Computed values

formula & space group & system & functional & remark & result \\
\hline
monoclinic O4TaTi & P2/c & - & OFR2 & - & density of states within about 0.4 eV of the Fermi energy 0.321 states/eV per atom; spin polarization P close to the Fermi level 84.06 %; largest single-site spin moment (m_max) 0.792 Bohr magnetons \\
tetragonal Cu2Ge4NbV & P4mm & neutral vacant Cu site (Va_Cu), simulation box of 32 atoms & HISS & - & density of states within about 0.4 eV of the Fermi energy 0.203 states/eV per atom \\
TaPdCu4 & F-43m & Pt substituting for Pd, 1 in 4 & r2SCAN & - & density of states within about 0.4 eV of the Fermi energy 0.439 states/eV per atom \\
orthorhombic AlMn5 & Cmmm & neutral vacant Mn site (VMn) (site 2 of 3), simulation box of 36 atoms & PBEsol & doubtful & density of states within about 0.4 eV of the Fermi energy 1.142 states/eV per atom; spin polarization P close to the Fermi level 31.27 %; net spin magnetic moment per cell 15.42 Bohr magnetons; largest single-site spin moment (m_max) 2.510 Bohr magnetons \\
RuRh2Co & P4/mmm & neutral Co vacancy, 32-atom cell & r2SCAN & - & density of states within about 0.4 eV of the Fermi energy 1.016 states/eV per atom; spin polarization P close to the Fermi level -20.22 %; net spin magnetic moment per cell 18.23 Bohr magnetons; largest single-site spin moment (m_max) 2.202 Bohr magnetons \\
orthorhombic Al9MoTiW & Fmm2 & neutral vacant Al site (VAl) (next to 8 Al, 1 Mo, 1 Ti and 2 W), simulation box of 36 atoms & optB88-vdW & - & density of states within about 0.4 eV of the Fermi energy 0.264 states/eV per atom \\
trigonal Co8NbTa3 & P3m1 & Fe dopant on a Co site (FeCo) (site 3 of 4), site fraction 1/24 & r2SCAN & - & density of states within about 0.4 eV of the Fermi energy 1.194 states/eV per atom; spin polarization P close to the Fermi level -14.13 %; largest single-site spin moment (m_max) 2.684 Bohr magnetons \\
monoclinic MoNbS2Se2 & Pm & P dopant on a Se site (PSe) (site 4 of 4), site fraction 1/8 & r2SCAN+D3(BJ) & - & density of states within about 0.4 eV of the Fermi energy 0.350 states/eV per atom \\